formula & symmetry & case & theory & result \\
\hline
AlCd$_2$CuTe$_4$ & I$\bar{4}$2m, tetragonal & - & AM05 & hole conductivity effective mass (directional harmonic mean) 0.219 m₀ \\
PdSeBr & C2/m, monoclinic & keeping the PdSBr lattice & rev-vdW-DF2 & hole conductivity effective mass (directional harmonic mean) 1.006 m₀ \\
Sc$_2$Ca$_3$O$_6$ & I4/mmm, tetragonal & - & HSE06 & formation enthalpy -3.21 eV atom⁻¹ \\
AlGa$_2$CuO$_5$ & P3m1, trigonal & - & rev-vdW-DF2 & formation enthalpy -1.83 eV atom⁻¹ \\